W(CO)6 on bare, buckled-dimer Si0.5Ge0.5(100) with p(2×2) periodicity, coverage 0.82 × 10¹⁴ cm⁻², molecular state by r2SCAN+rVV10 (remark: one random arrangement of the alloy) => nearest nonbonded approach of adsorbate O to surface Si 3.22 Å
W(CO)6 adsorbed on α-cristobalite SiO2(101) with 4.9 F per nm², coverage 0.61 per nm², intact by r2SCAN+rVV10 => nearest nonbonded approach of adsorbate O to surface Si 3.38 Å